DFT results

Formula, Symmetry, Case, Theory, ⟨d_NN⟩ [Å], out-of-plane distance between the outermost atoms [Å], Length of lattice vector a [Å], Lattice parameter b [Å]
SnSSe, C2/m, "two-dimensional crystal, 1-layer-thick film", r2SCAN+D3(BJ), 2.615, 3.201, 3.742, 6.465
Ga2SeS, Cm, "two-dimensional crystal, 1-layer-thick film", PBE+D3(BJ), 2.379, 4.901, 3.682, 6.367